Computed values

Q: What does r²SCAN give for the 193Ir Mössbauer effect in IrSnCuS4 (space group No. 74)?
A: The Ir Mössbauer ΔE_Q is 1.25 mm/s, the zz component of the Ir electric-field-gradient tensor in its principal axis system is 7.57 ×10²¹ V/m² and the Ir-site field-gradient asymmetry parameter is 0.67.

Task: estimate the r2SCAN+rVV10 result for HgAtF (space group No. 2).
Answer: zz component of the Hg electric-field-gradient tensor in its principal axis system -25.9 ×10²¹ V/m², Hg-site field-gradient asymmetry parameter 0.16, absolute value of the nuclear quadrupole coupling constant of mercury 242 MHz and highest NQR transition frequency for Hg 122 MHz

Task: estimate the r2SCAN+SOC result for Hf6Co5Cu (space group Immm).
Answer: MCA constant 0.081 MJ/m³ and anisotropy energy E_ani 0.020 meV per magnetic atom

Q: What does r²SCAN give for ScPd5Au2 (space group Pbam)?
A: The zz component of the Au electric-field-gradient tensor in its principal axis system is -7.55 ×10²¹ V/m² and the Au-site field-gradient asymmetry parameter is 0.30.

Task: estimate the r2SCAN+rVV10 result for NpSm2K2Se6 (space group No. 12) (remark: 4f levels left out).
Answer: calculated electronic band gap E_g with SOC included 1.26 eV

Task: estimate the r2SCAN with HSE06 band edges result for interstitial Y in Y2MoO12Se3 (space group No. 2) (under the most favorable growth conditions for the defect).
Answer: formation energy at the VBM for charge state +2 0.54 eV

Q: What does r²SCAN give for Pt2RhCa8 (space group No. 8)?
A: The zz component of the Pt electric-field-gradient tensor in its principal axis system is -15.0 ×10²¹ V/m² and the Pt-site field-gradient asymmetry parameter is 0.27.

Task: estimate the r²SCAN result for InZr4N (space group No. 10).
Answer: width of the hyperbolic region 0.00 eV

Task: estimate the r2SCAN+rVV10 result for cubic YB6 (111) with a tetragonal NbAs (001) overlayer (remark: the work of separation and contact potential missed their lab checks).
Answer: interfacial work of separation 1.36 J/m2 and ΔΦ (NbAs relative to YB6) 0.22 eV

Q: What does HSE give for Cl on O's site next to Sr on Zr's site in monoclinic ZrO2 (space group P21/c)?
A: The binding energy E_b for Cl(O)¹⁺ + Sr(Zr)²⁻ -> (Cl(O)–Sr(Zr))¹⁻ (energy released on pairing) is 1.04 eV and the binding energy E_b for Cl(O)⁰ + Sr(Zr)²⁻ -> (Cl(O)–Sr(Zr))²⁻ (energy released on pairing) is 0.86 eV.

Task: estimate the HSE06+SOC result for p-type carriers in AlRuCoTi (space group No. 216).
Answer: thermoelectric power at 300 K and a carrier density of 1e+18 cm⁻³ 482 μV/K, thermoelectric power at 300 K and a carrier density of 1e+19 cm⁻³ 289 μV/K, thermoelectric power at 300 K and a carrier density of 1e+20 cm⁻³ 125 μV/K and thermoelectric power at 300 K and a carrier density of 1e+21 cm⁻³ 33 μV/K

Q: What does r2SCANh give for MAX-phase AlTi2N?
A: The enthalpy of formation is -1.3 eV per atom.

Task: estimate the r²SCAN result for the 197Au Mössbauer effect in Sn4AuCr (space group No. 124).
Answer: Au Mössbauer ΔE_Q 0.57 mm/s, zz component of the Au electric-field-gradient tensor in its principal axis system 5.34 ×10²¹ V/m² and Au-site field-gradient asymmetry parameter 0.00

Q: What does r²SCAN give for the 197Au Mössbauer effect in ZnAu2Hf (space group No. 123)?
A: The Au Mössbauer ΔE_Q is -0.90 mm/s, the zz component of the Au electric-field-gradient tensor in its principal axis system is -8.45 ×10²¹ V/m² and the Au-site field-gradient asymmetry parameter is 0.00.

Task: estimate the r²SCAN result for the 193Ir Mössbauer effect in C15 Ir2Th.
Answer: Ir Mössbauer ΔE_Q -3.36 mm/s, zz component of the Ir electric-field-gradient tensor in its principal axis system -21.8 ×10²¹ V/m² and Ir-site field-gradient asymmetry parameter 0.00

Task: estimate the r2SCAN+SOC result for RhNi2Sc (space group No. 123).
Answer: Rh orbital moment for magnetization along the c axis 0.021 μB and Rh orbital moment for magnetization along the a axis 0.024 μB

Q: What does r2SCAN+SOC give for SnMn2S6 (space group No. 12)?
A: The m_orb(Mn) for M ∥ b is 0.003 μB and the orbital moment of Mn with magnetisation in the [1 0 0.78] direction is 0.003 μB.

Task: estimate the r²SCAN result for IrCo (space group No. 166).
Answer: zz component of the Ir electric-field-gradient tensor in its principal axis system 9.69 ×10²¹ V/m² and Ir-site field-gradient asymmetry parameter 0.00

Q: What does HSE give for a vacancy on the H sublattice in SnGaBaH (space group No. 156)?
A: The trap level E_t − E_v (0/1+) is 0.36 eV, the donor ionization energy (0/1+) is 0.46 eV, the acceptor ionization energy (1-/0) is 0.54 eV and the trap depth E_c − E_t (1-/0) is 0.28 eV.

Q: What does r²SCAN give for InIrY2 (space group No. 123)?
A: The zz component of the Ir electric-field-gradient tensor in its principal axis system is 8.11 ×10²¹ V/m², the Ir-site field-gradient asymmetry parameter is 0.00, the absolute value of the nuclear quadrupole coupling constant of iridium is 160 MHz and the highest NQR transition frequency for Ir is 80.0 MHz.

Task: estimate the HSE result for H at an interstitial site in chalcopyrite SnZnSb2.
Answer: trap level E_t − E_v (1-/1+) 0.45 eV and trap depth E_c − E_t (1-/1+) 0.12 eV

Task: estimate the r2SCAN+SOC result for V2CSb (space group No. 194).
Answer: MCA constant 0.28 MJ/m³ and anisotropy energy E_ani 0.048 meV per magnetic atom

Task: estimate the r²SCAN result for Ca5AuGa4 (space group P4/mmm).
Answer: zz component of the Au electric-field-gradient tensor in its principal axis system -3.99 ×10²¹ V/m², Au-site field-gradient asymmetry parameter 0.00, absolute value of the nuclear quadrupole coupling constant of gold 52.7 MHz and highest NQR transition frequency for Au 26.4 MHz

Q: What does r2SCAN+SOC give for MnCd3Se4 (space group No. 215)?
A: The Mn orbital moment for magnetization along the c axis is 0.011 μB and the Mn orbital moment for magnetization along the a axis is 0.011 μB.

Task: estimate the r2SCAN+U+rVV10 result for Na2Fe2Cl7 (space group P21).
Answer: μ_0M 0.040 T

Task: estimate the r2SCAN+rVV10 result for the 197Au Mössbauer spectrum of FrAuSiS3 (space group C2/m).
Answer: Au Mössbauer ΔE_Q -6.16 mm/s, zz component of the Au electric-field-gradient tensor in its principal axis system -58.1 ×10²¹ V/m² and Au-site field-gradient asymmetry parameter 0.02

Q: What does HSE give for Ag at an interstitial site in glassy LaAlO (atomic ratio La:Al:O = 20:20:60) (remark: this method missed its lab check; a learned potential made the glass)?
A: The σ of the vertical level E − E_V over sites, q = +3 → +2 is 1.38 eV.

Q: What does r2SCAN+rVV10 give for BiSnSr4O (space group No. 63)?
A: The zz component of the Sn electric-field-gradient tensor in its principal axis system is 12.1 ×10²¹ V/m², the Sn-site field-gradient asymmetry parameter is 0.34, the zz component of the Bi electric-field-gradient tensor in its principal axis system is -2.01 ×10²¹ V/m², the Bi-site field-gradient asymmetry parameter is 0.13, the absolute value of the nuclear quadrupole coupling constant of bismuth is 20.5 MHz and the highest NQR transition frequency for Bi is 3.41 MHz.

Task: estimate the DD-RSH-CAM result for a Ti-on-Sr antisite in n = 2 Ruddlesden–Popper Ti2Sr3O7 (reduced coordinates (0, 0, 0.18), position 4e) (remark: further charges may be stable).
Answer: classical hole capture barrier from the configuration coordinate diagram (initial charge +1) 0.66 eV and PL peak position for radiative hole capture by the +1 charge state 2.10 eV

Task: estimate the r²SCAN result for Au2Mn4CN (space group No. 164).
Answer: zz component of the Au electric-field-gradient tensor in its principal axis system -8.25 ×10²¹ V/m², Au-site field-gradient asymmetry parameter 0.79, absolute value of the nuclear quadrupole coupling constant of gold 109 MHz, highest NQR transition frequency for Au 60.0 MHz and C-site field-gradient asymmetry parameter 0.22

Q: What does r2SCAN with HSE06 band edges give for interstitial In in orthorhombic LaInO3 (space group Pnma) (in the growth that favours it most) (remark: further charges may be stable)?
A: The formation energy at the VBM for charge state +2 is 0.18 eV.

Task: estimate the r²SCAN result for Sc5PtAl4 (space group P4/mmm).
Answer: zz component of the Pt electric-field-gradient tensor in its principal axis system -12.6 ×10²¹ V/m² and Pt-site field-gradient asymmetry parameter 0.00